Sc4AgZn5 intermetallic in No. 123, neutral Sc antisite on the Zn site (site 3 of 3), 40-atom host supercell by DFT-r2SCAN => density of states within about 0.4 eV of the Fermi level 0.724 states/eV per atom
TaMo5 in P-3m1, (11-20) surface, 6.7 Å film by DFT-HSE06 (remark: doubtful: it includes the strain energy of another functional's geometry) => surface energy 3.4 J/m2